The neutral V_Pt defect in Ir1 Pt1 (P4/nmm, tetragonal) (cell size N_atoms = 32) was studied in DFT-PBEsol, where its density of states within about 0.4 eV of the Fermi level equals 1.135 states/eV per atom.